DFT results

At the r²SCAN+rVV10 level, the band of the antisymmetric C-H stretch of CH3 bonded to N (the 3rd highest in wavenumber of 3 such; 2 modes per cell) at the reacting site after the step O-H* + Mo(NtBu)2(NMe2)2 → O-Mo(NtBu)2(NMe2)* + HNMe2 on (101) surface of α-cristobalite SiO2 with 4.9 Q³ silanols/nm² (A_cell = 1.6 nm²) (remark: the product may have lower forms) shows an average length of the bonds undergoing the stretching vibration of 1.098 Å and a bond-parallel Cartesian force constant k_∥ between the two bonded atoms of 28.4 eV/Å². According to rev-vdW-DF2, the band of the antisymmetric C-H stretch of CH3 bonded to Si (2 modes per cell) at the reacting site after the step SiH3CH3(g) → SiH2CH3* + H* (at neighbouring atoms of two dimers in one row (bare Ge and bare Ge)) on bare silicon (001) surface with a 2×1 reconstruction (A_cell = 2.4 nm²) (remark: the product may have lower forms) has an average length of the bonds undergoing the stretching vibration of 1.103 Å.